Computed values

- 2×1-reconstructed Si(100) slab with both atoms of every dimer singly F-terminated, I atom (in H2ISi; bonded to Si) of reacted SiH2I2 (split into FH2ISi (with F from the slab, with no bond to the surface) and I (on Si)), coverage 0.85 per nm²: r²SCAN+rVV10 (remark: other products may be lower) bond length d(I-Si) 2.43 Å, z coordinate relative to the highest non-hydrogen atom of the slab without adsorbate 1.6 Å